{"formula": "HfF4(100) with one added HfF4 unit", "case": "reaction HfBr* + F* + SiBr4(g) → HfBr2* + SiFBr3(g) at the added Hf atom (originally bonded to 6 F), surface area of 1.52 nm² per cell", "xc": "r2SCAN+rVV10", "remark": "not checked against measurements", "reaction energy of the ligand's uptake [eV]": -0.27}
{"formula": "monoclinic InGaZnO4", "sg": "P2/m", "case": "pair made of a substitutional hafnium impurity at the indium site and a zinc-on-gallium antisite (Hf_In–Zn_Ga), cations ordered, energetically most favourable configuration at each charge", "xc": "DD-r2SCAN", "remark": "not checked against measurements", "Ω_rel at q = 0 [Å³]": 1.8, "formation energy sensitivity to equibiaxial tensile strain in the (001) plane for the defect with charge 0, ∂E_form/∂ε [meV/%]": -32, "strain coefficient of the formation energy for uniaxial stress along [100], tension positive, charge state q = 0 [meV/%]": -11}